Calculated properties

We ran r²SCAN+rVV10 on the removal of one surface atom as SiCl2(g) on Si(111), H-capped at every top Si atom, with Cl in place of 7.8 H per nm² (in-plane supercell area: 1.15 nm2) (remark: not checked against measurements; an upper bound) and found that its removal energy (at the easiest site found, with any ligands taken from the surface) is 5.92 eV.